First-principles data

Q: What does DFT (r2SCAN) give for copper containing dissolved zinc at 450 kelvin?
A: The intergranular segregation free energy is -0.124 eV, the E$_{seg}$ at the most stable site is -0.183 eV and the volume misfit of the solute atom is 1.91 Å³.

Task: estimate the DFT (r2SCAN) result for copper containing dissolved cadmium at 800 kelvin.
Answer: intergranular segregation free energy -0.477 eV, E$_{seg}$ at the most stable site -0.812 eV and volume misfit of the solute atom 8.48 Å³

Q: What does DFT (r2SCAN) give for silver containing dissolved aluminum at 450 kelvin?
A: The intergranular segregation free energy is -0.137 eV, the E$_{seg}$ at the most stable site is -0.236 eV and the volume misfit of the solute atom is -2.46 Å³.

Task: estimate the DFT (r2SCAN) result for silver containing dissolved indium at 800 kelvin.
Answer: intergranular segregation free energy -0.104 eV, E$_{seg}$ at the most stable site -0.209 eV and volume misfit of the solute atom 4.15 Å³